Computed values

| Formula | Space group | Method | Result |
|---|---|---|---|
| Cs2HgSnTe4 | I-42m | r2SCAN | ρ_calc 5.60 g/cm3; formation energy with respect to competing phases -10 meV per atom; cohesive energy 2.49 eV per atom |
| cubic Mg3FeO4 | #221 | r²SCAN+U | ρ_calc 4.18 g/cm3; formation energy with respect to competing phases 19 meV per atom |
| rhombohedral ordered MoTe1.25Se0.75 | #160 | r²SCAN+rVV10 | ρ_calc 7.30 g/cm3; formation energy with respect to competing phases 23 meV per atom; cohesive energy 4.17 eV per atom |
| tetragonal ordered MoAlGe0.5Si0.5 | #99 | r2SCAN | ρ_calc 6.55 g/cm3; formation energy with respect to competing phases 102 meV per atom; cohesive energy 4.74 eV per atom; Fermi-level density of states 0.65 per eV per atom |